DFT results

1. Ca2VO4 (space group I-42d): r2SCAN+U average spin moment ms per V site including the moments it induces 1 μ_B